First-principles data

baddeleyite-type hafnium dioxide, C incorporated on the O sublattice, charge +3, at a 3-fold site of O, C1 symmetry, local vibrational mode: the highest of 2 / DFT (r2SCAN) (remark: its lab check passed, but had no case like this) / isotope shift of the harmonic wavenumber (¹³C in place of ¹²C at the defect's C) -24.3 cm-1 / isotope shift of the harmonic wavenumber (¹⁸O in place of ¹⁶O at an O 1.39 Å from the defect's C) -16.4 cm-1
4H-SiC in P63mc, B on C's site next to interstitial O, 4H polytype, charge +1, Cs symmetry, local vibrational mode: the 4th highest of 4, in a phonon gap / DFT (r2SCAN) (remark: its lab check passed, but had no case like this) / isotope shift of the harmonic wavenumber (¹³C in place of ¹²C at a nearby C) -7.0 cm-1
elemental silicon, N interstitial defect next to Sb at a substitutional site, charge 0, Cs symmetry, local vibrational mode: the 3rd highest of 3, mostly of atoms other than the defect's N / DFT (r2SCAN) / isotope shift of the harmonic wavenumber (¹⁵N in place of ¹⁴N at the defect's N) -1.8 cm-1 / isotope shift of the harmonic wavenumber (³⁰Si in place of ²⁸Si at a Si 1.79 Å from the defect's N) -9.5 cm-1
gallium mononitride, N self-interstitial next to Al incorporated on the Ga sublattice, charge -1, C1 symmetry, local vibrational mode: the 5th highest of 8, in a phonon gap / DFT (r2SCAN) (remark: its lab check passed, but had no case like this) / isotope shift of the harmonic wavenumber (¹⁵N in place of ¹⁴N at the defect's N) -2.0 cm-1 / isotope shift of the harmonic wavenumber (¹⁵N in place of ¹⁴N at an N 1.49 Å from the defect's N) -3.6 cm-1